First-principles data

We ran HSEsol on a (11-20) slab of strontium scandium bismuth oxide (Sr2ScBiO6) (space group R-3) (5.8-Å-thick slab) and found that its theoretical band gap is 2.98 eV.
We ran LDA on a neutral phosphorus vacancy in MgCuPI (space group Pmm2) (calculated in a cell of 32 atoms) and found that its density of states within about 0.4 eV of the Fermi level is 0.246 states/eV per atom.
When the (110) surface of Ru2RhPt (space group P4mm) (5.7 Å film) is calculated with WC, the work function is 5.00 eV.
We ran PBEsol on lithium lutetium nickel germanide (LiLuNiGe) (space group F-43m) and found that its lowest optical phonon at the zone centre (negative if imaginary) is 162.9 cm⁻¹.
We ran r2SCAN+D3(BJ)-ATM on sulfur-site phosphorus (site 5 of 5) in Hf2Zr2S5Se3 (space group P3m1) (site fraction 1/15) (remark: doubtful: the cell isn't fully relaxed) and found that its net spin moment of the cell is 1 μB and its largest spin moment on one atom is 0.335 μB.
We ran LDA on intermetallic TiCrMnAl (space group F-43m) (remark: doubtful: it includes the strain energy of another functional's geometry) and found that its formation energy is -0.05 eV/atom.
When the (100) surface of GdAu2Si2 (space group I4/mmm) (4.2 Å film) is calculated with r2SCAN, the surface energy is 1.17 J/m2.
We ran r2SCAN on MgZr3Pd12 (space group P4/mmm) and found that its lattice constant a is 3.990 Å and its lattice constant c is 15.89 Å.
When a neutral copper vacancy in cesium silver copper oxide (Cs2AgCuO4) (space group Amm2) (32-atom supercell, elemental reference states) is calculated with PBEsol (remark: doubtful), the formation energy is 5.06 eV.
When the intermetallic YZrCu2Ga2(11-20) surface (space group P-6m2) (4.2-Å-thick slab) is calculated with r2SCAN, the density of states within about 0.2 eV of the Fermi level is 1.143 states/eV per atom.
We ran PBEsol on Ca2Ga7Ge (space group P-4m2) and found that its lattice constant a is 4.377 Å and its lattice constant c is 10.40 Å.
When Hg substituting for In (site 1 of 2) in PtPd12In3 (space group P4/mmm) (1 in 6) is calculated with PBEsol, the density of states within about 0.4 eV of the Fermi level is 0.968 states/eV per atom.
When a (001) slab of titanium niobium carbide (TiNb4C4) (space group I4/m) (6.7-Å-thick slab) is calculated with r2SCAN, the theoretical band gap is 0.00 eV.
When niobium-site hafnium (site 5 of 7) in intermetallic Nb13Pd3 (space group Amm2) (site fraction 1/26) is calculated with HSE06, the density of states within about 0.4 eV of the Fermi level is 0.699 states/eV per atom.
We ran HSE06 on lithium strontium copper fluoride (LiSrCuF6) (space group P312) and found that its lattice constant a is 5.149 Å and its lattice constant c is 5.203 Å.
We ran r2SCAN on a neutral Ag vacancy in RbAgI2 (space group I-4m2) (36-atom cell) and found that its mean outward shift of the defect site's first shell of neighbours is 0.086 Å and its largest shift of a host atom is 0.169 Å.